Computed values

Task: estimate the r2SCAN+rVV10 result for C₄H₆FO₆Tb in C2/m.
Answer: hole density of states mass 10 m_e, effective density of valence states at 300 K 8.5e+20 per cm³ and distance to the next valence band 0.00 eV

Q: What does r2SCAN+rVV10 give for LiSeBr₄ in P1̄?
A: The hole density of states mass is 0.88 m_e, the effective density of valence states at 300 K is 2.1e+19 per cm³ and the distance to the next valence band of its spin is 0.97 eV.